First-principles data

chlorine substituting for oxygen in amorphous indium gallium zinc oxide (In:Ga:Zn = 1:1:4) (at an O site originally bonded to Zn at 1.91 Å, Zn at 1.92 Å, In at 2.08 Å, Fermi level at the conduction band minimum, against ½Cl2 and ½O2) was studied in HISS (remark: a learned potential made the glass; not checked against measurements; one site in one model; includes a lasting rearrangement of the glass), where its defect formation energy E^f[X^q] for q = -1 equals 2.07 eV.